DFT results

When Ir11La4(10-11) in P-3m1 is calculated with r2SCAN+rVV10, the surface energy is 2.12 J/m2.
We ran DFT-r2SCAN on Ru2PrSi2(110) in Fddd and found that its surface energy is 1.64 J/m2.
When ordered HfZnGe0.5Si0.5(51-2) in C2/m is calculated with DFT-r2SCAN, the surface energy is 1.36 J/m2.
We ran DFT-r2SCAN on V26Pa(110) in Im-3m and found that its surface energy is 2.37 J/m2.
We ran DFT-r2SCAN on the (001) surface of Ba2Pt in Pnma (remark: perhaps lowered by a distortion) and found that its surface energy is 0.35 J/m2.
When As23Te2S24Br23(101) in P1 is calculated with r2SCAN+rVV10, the surface energy is 0.19 J/m2.
When the (10-11) surface of Sc2GeAs in R-3m is calculated with DFT-r2SCAN, the surface energy is 0.97 J/m2.
We ran r2SCAN+rVV10 on TaNaN2(10-14) in R-3m and found that its surface energy is 1.13 J/m2.
We ran DFT-r2SCAN on the (101) surface of chalcopyrite CuGaSe2 in I-42d and found that its surface energy is 0.47 J/m2.
When In6CuRh5(01-13) in P-3m1 is calculated with r2SCAN+rVV10, the surface energy is 1.48 J/m2.
When the (11-26) surface of Cd7Te6S in R3m is calculated with DFT-r2SCAN, the surface energy is 0.35 J/m2.
We ran DFT-r2SCAN on the (21-1) surface of Li3CuGa2Al2Ge8N16 in P1 and found that its surface energy is 1.97 J/m2.
We ran RPBE on Pt3Te8(02-21) in R-3 (remark: perhaps lowered by a distortion) and found that its surface energy is 0.14 J/m2.
We ran r2SCAN+rVV10 on the (010) surface of CuBeGaSeS2 in Cc and found that its surface energy is 0.63 J/m2.
When ordered Ge0.2Si0.8C(100) in I-4 is calculated with DFT-r2SCAN, the surface energy is 3.31 J/m2.
When VCu2AgTe4(100) in P-42m is calculated with DFT-r2SCAN, the surface energy is 0.39 J/m2.
When Zn2Ag2Lu3(105) in I4/mmm is calculated with DFT-r2SCAN, the surface energy is 1.38 J/m2.
When the (221) surface of Mn2Ni3Ga in C2/m is calculated with DFT-r2SCAN, the surface energy is 1.75 J/m2.
When Be2Zn23S24(01-1) in P1 is calculated with DFT-r2SCAN, the surface energy is 0.49 J/m2.
When D019 Ir3W(20-21) in P6_3/mmc is calculated with DFT-r2SCAN, the surface energy is 3.19 J/m2.
When ZnAu7(116) in I4/mmm is calculated with DFT-r2SCAN, the surface energy is 0.92 J/m2.
When LuK3F6(111) in Ia-3 is calculated with DFT-r2SCAN, the surface energy is 0.32 J/m2.
We ran DFT-r2SCAN on NbZrC2(001) in I4_1/amd and found that its surface energy is 1.57 J/m2.
We ran r2SCAN+rVV10 on AcO(0001) in P-3m1 and found that its surface energy is 0.72 J/m2.
When the (010) surface of Ti3CBi in Cmcm is calculated with r2SCAN+rVV10, the surface energy is 1.31 J/m2.
We ran DFT-r2SCAN on CdCa3O4(110) in Pm-3m and found that its surface energy is 1.14 J/m2.
When the (0001) surface of Cs2Sn2O3 in R-3m is calculated with DFT-r2SCAN, the surface energy is 0.21 J/m2.
When Ag2Ca5Sb(102) in I4/mcm is calculated with r2SCAN+rVV10, the surface energy is 0.69 J/m2.
We ran DFT-r2SCAN on the (010) surface of NaTa2Si4N8 in Pnnm and found that its surface energy is 0.41 J/m2.
When Zr2HfSi(130) in P4_2/n is calculated with DFT-r2SCAN, the surface energy is 1.97 J/m2.
When a (010) slab of BeS (beryllium sulfide) in Cc is calculated with DFT-r2SCAN, the surface energy is 0.58 J/m2.
When monoclinic BiLaOS2(001) is calculated with r2SCAN+D4, the surface energy is 0.25 J/m2.